[ωB97X-D3(BJ)] gas-phase RuO(CH3)2F2 + Al(CH3)3 ligand-exchange product complex before dissociation into RuO(CH3)3F and Al(CH3)2F, S = 0: ΔS(298 K, 1 bar) relative to separated reactants = -188.7 J/(mol K), length of the additional F-Al bond between the two reactants = 1.82 Å, Mayer bond order of the extra fluorine–aluminum bond connecting the two reactant fragments = 0.56, overall charge on the first reactant's atoms by Hirshfeld (stockholder) partitioning = -0.03 e
[ωB97X-D3(BJ)] pre-reaction complex of the gas-phase oxidative addition MoI4 + H2O → MoH(OH)I4, on the triplet surface: ΔS(298 K, 1 bar) relative to separated reactants = -124.1 J/(mol K), overall charge on the first reactant's atoms by Hirshfeld (stockholder) partitioning = -0.15 e, summed atomic spin populations Σρ_spin of the reactant 1 fragment = 1.97
[ωB97X-D3(BJ)] entrance-channel complex of the gas-phase abstraction Nb(N(CH3)2)5 + CH3 ⟶ Nb(CH3NCH2)(N(CH3)2)4 + CH4, spin doublet: ΔS(298 K, 1 bar) relative to separated reactants = -113.5 J/(mol K), overall charge on the first reactant's atoms by Hirshfeld (stockholder) partitioning = -0.03 e, summed atomic spin populations Σρ_spin of the reactant 1 fragment = 0.04
[ωB97X-D3(BJ)] reactant complex of the gas-phase protolysis Cu(hfac)(vtms) + CH3OH → Cu(CH3O)(vtms) + Hhfac, singlet; Hhfac: hexafluoroacetylacetone (enol), hfac: hexafluoroacetylacetonate, vtms: vinyltrimethylsilane, SiC5H12: ΔS(298 K, 1 bar) relative to separated reactants = -152.2 J/(mol K), overall charge on the first reactant's atoms by Hirshfeld (stockholder) partitioning = -0.07 e
[ωB97X-D3(BJ)] the product complex of the gas-phase silylation Ta(N(CH3)2)5 + Si2H6 → Ta(N(CH3)2)4(SiH3) + SiH3N(CH3)2, singlet: ΔS(298 K, 1 bar) relative to separated reactants = -149.4 J/(mol K), overall charge on the first reactant's atoms by Hirshfeld (stockholder) partitioning = 0.11 e
[ωB97X-D3(BJ)] product complex for the gas-phase protonolysis reaction InF2I + HI → InFI2 + HF, S = 0: ΔS(298 K, 1 bar) relative to separated reactants = -139.3 J/(mol K), length of the additional F-H bond between the two reactants = 1.50 Å, Mayer bond order of the extra fluorine–hydrogen bond connecting the two reactant fragments = 0.17, overall charge on the first reactant's atoms by Hirshfeld (stockholder) partitioning = -0.06 e
[ωB97X-D3(BJ)] product complex for the gas-phase protonolysis reaction PtF6 + HBr → PtBrF5 + HF, on the triplet surface: ΔS(298 K, 1 bar) relative to separated reactants = -106.1 J/(mol K), F···Br separation in the shorter of the additional bonds joining the reactants = 2.46 Å, F–Br Mayer bond order (shorter extra bond linking the reactants) = 0.22, F–Br bond length for the longer additional bond between the two reactants = 4.35 Å, Mayer BO (F-Br, longer additional reactant–reactant bond) = 0.13, length of the additional F-H bond between the two reactants = 1.52 Å
[ωB97X-D3(BJ)] intermediate in the gas-phase ligand-exchange reaction TaI5 + Al(N(CH3)2)3 → Ta(N(CH3)2)I4 + Al(N(CH3)2)2I, singlet state, after bond formation but before bond cleavage: ΔS(298 K, 1 bar) relative to separated reactants = -206.0 J/(mol K), overall charge on the first reactant's atoms by Hirshfeld (stockholder) partitioning = 0.12 e
[ωB97X-D3(BJ)] encounter complex in the gas-phase protolytic reaction of MoO2(OH)Cl with H2O yielding MoO2(OH)2 and HCl, S = 0: ΔS(298 K, 1 bar) relative to separated reactants = -142.5 J/(mol K), overall charge on the first reactant's atoms by Hirshfeld (stockholder) partitioning = -0.15 e
[ωB97X-D3(BJ)] prereaction complex for the ligand exchange Ni(CH3)Cl(g) + Al(CH3)3(g) → Ni(CH3)2(g) + Al(CH3)2Cl(g), on the triplet surface: ΔS(298 K, 1 bar) relative to separated reactants = -192.3 J/(mol K), length of the additional Ni-Al bond between the two reactants = 2.23 Å, Mayer bond order of the extra nickel–aluminum bond connecting the two reactant fragments = 0.39, length of the additional Ni-C bond between the two reactants = 2.25 Å, Mayer bond order of the extra nickel–carbon bond connecting the two reactant fragments = 0.46, length of the additional C-Al bond between the two reactants = 2.07 Å
[ωB97X-D3(BJ)] product complex of the gas-phase protolysis Ir(acac)(CO)2 + (CH3)3CNH2 → Ir((CH3)3CNH)(CO)2 + Hacac, singlet; Hacac: acetylacetone (enol), acac: acetylacetonate: ΔS(298 K, 1 bar) relative to separated reactants = -161.8 J/(mol K), length of the additional Ir-H bond between the two reactants = 2.06 Å, Mayer bond order of the extra iridium–hydrogen bond connecting the two reactant fragments = 0.40, length of the additional C-N bond between the two reactants = 3.84 Å, Mayer bond order of the extra carbon–nitrogen bond connecting the two reactant fragments = 0.12, overall charge on the first reactant's atoms by Hirshfeld (stockholder) partitioning = 0.08 e
[ωB97X-D3(BJ)] intermediate of the gas-phase ligand exchange Nb(N(CH3)2)5 + Al(CH3)3 → Nb(N(CH3)2)4(CH3) + Al(N(CH3)2)(CH3)2, singlet, containing both reactant and product bonds, off the reaction pathway: ΔS(298 K, 1 bar) relative to separated reactants = -236.7 J/(mol K), length of the additional Nb-H bond between the two reactants = 2.38 Å, Mayer bond order of the extra niobium–hydrogen bond connecting the two reactant fragments = 0.12, overall charge on the first reactant's atoms by Hirshfeld (stockholder) partitioning = 0.25 e
[ωB97X-D3(BJ)] reactant complex of the gas-phase reaction Al(CH3CH(CH3)O)(CH3)2 + Si(OH)3(Si(OH)3) → Al(CH3CH(CH3)O)(Si(OH)3)(CH3) + Si(OH)3(CH3), singlet; second reactant: a molecular model of an oxygen vacancy, which is an Si-Si bond; surface modeled: silica: ΔS(298 K, 1 bar) relative to separated reactants = -226.6 J/(mol K), length of the additional Al-O bond between the two reactants = 1.95 Å, Mayer bond order of the extra aluminum–oxygen bond connecting the two reactant fragments = 0.55, overall charge on the first reactant's atoms by Hirshfeld (stockholder) partitioning = -0.12 e
[ωB97X-D3(BJ)] product complex of the gas-phase ligand exchange Ni(dmap)2 + Si2H6 → NiH(dmap) + CH3N(CH3)CH2CH(CH3)OSiH2SiH3, singlet; dmap: 1-dimethylamino-2-propoxide: ΔS(298 K, 1 bar) relative to separated reactants = -171.2 J/(mol K), overall charge on the first reactant's atoms by Hirshfeld (stockholder) partitioning = 0.06 e
[ωB97X-D3(BJ)] gas-phase TaH(CH3)3Cl + SiH4 ligand-exchange product complex before dissociation into TaH2(CH3)3 and SiH3Cl, S = 0: ΔS(298 K, 1 bar) relative to separated reactants = -154.3 J/(mol K), length of the additional Ta-Si bond between the two reactants = 2.64 Å, Mayer bond order of the extra tantalum–silicon bond connecting the two reactant fragments = 0.64, length of the additional Ta-H bond between the two reactants = 1.81 Å, Mayer bond order of the extra tantalum–hydrogen bond connecting the two reactant fragments = 0.59, length of the additional H-Si bond between the two reactants = 1.74 Å
[ωB97X-D3(BJ)] reactant complex of the gas-phase protolysis Ir(cod)Cp + HI → Ir(cod)I + CpH, singlet; cod: 1,5-cyclooctadiene: ΔS(298 K, 1 bar) relative to separated reactants = -145.3 J/(mol K), overall charge on the first reactant's atoms by Hirshfeld (stockholder) partitioning = 0.05 e
[ωB97X-D3(BJ)] reactant complex of the gas-phase protolysis Rh(EtCp)(cod) + HCOOH → Rh(HCOO)(cod) + EtCpH, singlet; EtCpH: 1-ethylcyclopentadiene, cod: 1,5-cyclooctadiene: ΔS(298 K, 1 bar) relative to separated reactants = -165.1 J/(mol K), overall charge on the first reactant's atoms by Hirshfeld (stockholder) partitioning = 0.04 e
[ωB97X-D3(BJ)] initial complex formed between Ta(CH3)3Cl2 and SiCl2 in the gas phase en route to the insertion product Ta(SiCl2CH3)(CH3)2Cl2, S = 0: ΔS(298 K, 1 bar) relative to separated reactants = -170.8 J/(mol K), length of the additional Ta-Cl bond between the two reactants = 2.86 Å, Mayer bond order of the extra tantalum–chlorine bond connecting the two reactant fragments = 0.29, length of the additional Cl-Si bond between the two reactants = 2.44 Å, Mayer bond order of the extra chlorine–silicon bond connecting the two reactant fragments = 0.52, overall charge on the first reactant's atoms by Hirshfeld (stockholder) partitioning = 0.08 e
[ωB97X-D3(BJ)] the reactant complex of the gas-phase oxidative addition RuCl2(CO)2 + H2O → RuH(OH)Cl2(CO)2, singlet: ΔS(298 K, 1 bar) relative to separated reactants = -145.0 J/(mol K), overall charge on the first reactant's atoms by Hirshfeld (stockholder) partitioning = -0.20 e
[ωB97X-D3(BJ)] prereaction complex for the ligand exchange IrF6(g) + Ga(CH3)3(g) → Ir(CH3)F5(g) + Ga(CH3)2F(g), S = 3/2: ΔS(298 K, 1 bar) relative to separated reactants = -121.5 J/(mol K), overall charge on the first reactant's atoms by Hirshfeld (stockholder) partitioning = -0.49 e, summed atomic spin populations Σρ_spin of the reactant 1 fragment = 2.01
[ωB97X-D3(BJ)] intermediate in the mechanism of Ir(SiHCl2)Cl2 + HCl formation from IrCl3 + SiH2Cl2 by vapor-phase silylation, triplet, whose only reacting bonds are the old Ir-Cl and the new Ir-Si: ΔS(298 K, 1 bar) relative to separated reactants = -167.2 J/(mol K), length of the additional Ir-H bond between the two reactants = 1.58 Å, Mayer bond order of the extra iridium–hydrogen bond connecting the two reactant fragments = 0.73, overall charge on the first reactant's atoms by Hirshfeld (stockholder) partitioning = -0.11 e, summed atomic spin populations Σρ_spin of the reactant 1 fragment = 1.96
[ωB97X-D3(BJ)] gas-phase product complex Nb(N(CH3)2)4(SiH3)·SiH3N(CH3)2 from the silylation Nb(N(CH3)2)5 + Si2H6, S = 0: ΔS(298 K, 1 bar) relative to separated reactants = -150.6 J/(mol K), overall charge on the first reactant's atoms by Hirshfeld (stockholder) partitioning = 0.12 e
[ωB97X-D3(BJ)] Ta(N(CH3)2)5·CH3OH reactant complex preceding gas-phase protolysis to Ta(N(CH3)2)4(CH3O) + HN(CH3)2, S = 0: ΔS(298 K, 1 bar) relative to separated reactants = -176.5 J/(mol K), overall charge on the first reactant's atoms by Hirshfeld (stockholder) partitioning = -0.19 e
[ωB97X-D3(BJ)] the reactant complex of the gas-phase protolysis WCl5 + CH3C(O)OH → W(CH3C(O)O)Cl4 + HCl, doublet: ΔS(298 K, 1 bar) relative to separated reactants = -165.1 J/(mol K), overall charge on the first reactant's atoms by Hirshfeld (stockholder) partitioning = -0.20 e, summed atomic spin populations Σρ_spin of the reactant 1 fragment = 0.97
[ωB97X-D3(BJ)] prereaction complex for the ligand exchange GaH(C2H5)2(g) + AlH3(g) → GaH2(C2H5)(g) + AlH2(C2H5)(g), S = 0: ΔS(298 K, 1 bar) relative to separated reactants = -166.4 J/(mol K), length of the additional Ga-Al bond between the two reactants = 2.60 Å, Mayer bond order of the extra gallium–aluminum bond connecting the two reactant fragments = 0.34, length of the additional H-Al bond between the two reactants = 1.73 Å, Mayer bond order of the extra hydrogen–aluminum bond connecting the two reactant fragments = 0.53, overall charge on the first reactant's atoms by Hirshfeld (stockholder) partitioning = 0.07 e
[ωB97X-D3(BJ)] reactant complex of the gas-phase abstraction Sc(Me-amd)Cp2 + OH → Sc(CH3NC(CH2)NCH3)Cp2 + H2O, doublet; Me-amd: N,N'-dimethylacetamidinate: ΔS(298 K, 1 bar) relative to separated reactants = -152.2 J/(mol K), length of the additional N-O bond between the two reactants = 2.31 Å, Mayer bond order of the extra nitrogen–oxygen bond connecting the two reactant fragments = 0.21, overall charge on the first reactant's atoms by Hirshfeld (stockholder) partitioning = 0.13 e, summed atomic spin populations Σρ_spin of the reactant 1 fragment = 0.23
[ωB97X-D3(BJ)] the product complex of the gas-phase protolysis MgCp2 + HI → MgCpI + CpH, singlet: ΔS(298 K, 1 bar) relative to separated reactants = -108.4 J/(mol K), overall charge on the first reactant's atoms by Hirshfeld (stockholder) partitioning = 0.30 e
[ωB97X-D3(BJ)] reactant complex of the gas-phase protolysis Ni(tmeda)Cl2 + H2O2 → Ni(tmeda)(OOH)Cl + HCl, triplet; tmeda: tetramethylethylenediamine: ΔS(298 K, 1 bar) relative to separated reactants = -173.1 J/(mol K), overall charge on the first reactant's atoms by Hirshfeld (stockholder) partitioning = -0.02 e, summed atomic spin populations Σρ_spin of the reactant 1 fragment = 1.96
[ωB97X-D3(BJ)] intermediate of the gas-phase ligand exchange Rh(acac)(cod) + SiH2Cl2 → RhH(cod) + SiHCl2OC(CH3)(CHC(CH3)(O)), singlet, whose only reacting bonds are the old Rh-O and the new Rh-H, off the path; acac: acetylacetonate, cod: 1,5-cyclooctadiene: ΔS(298 K, 1 bar) relative to separated reactants = -173.4 J/(mol K), length of the additional Rh-Si bond between the two reactants = 2.25 Å, Mayer bond order of the extra rhodium–silicon bond connecting the two reactant fragments = 0.95, overall charge on the first reactant's atoms by Hirshfeld (stockholder) partitioning = 0.23 e
[ωB97X-D3(BJ)] gas-phase Rh(CH3)F5 + Al(CH3)3 ligand-exchange product complex before dissociation into Rh(CH3)2F4 and Al(CH3)2F, S = 3/2 (remark: a species has a lower, rearranged form; a species is a high-lying quartet, not what would really form): ΔS(298 K, 1 bar) relative to separated reactants = -138.0 J/(mol K)
[ωB97X-D3(BJ)] encounter complex in the gas-phase protolytic reaction of Zr(CH3O)2Cl2 with CH3OH yielding Zr(CH3O)3Cl and HCl, S = 0: ΔS(298 K, 1 bar) relative to separated reactants = -151.9 J/(mol K), overall charge on the first reactant's atoms by Hirshfeld (stockholder) partitioning = -0.22 e
[ωB97X-D3(BJ)] product complex of the gas-phase abstraction Ni(tmeda)Cl2 + NH2 → Ni(CH3N(CH2)CH2CH2N(CH3)CH3)Cl2 + NH3, doublet; tmeda: tetramethylethylenediamine (remark: spin-contaminated): ΔS(298 K, 1 bar) relative to separated reactants = -146.7 J/(mol K), length of the additional Ni-N bond between the two reactants = 2.10 Å, Mayer bond order of the extra nickel–nitrogen bond connecting the two reactant fragments = 0.44, overall charge on the first reactant's atoms by Hirshfeld (stockholder) partitioning = -0.07 e, summed atomic spin populations Σρ_spin of the reactant 1 fragment = 0.95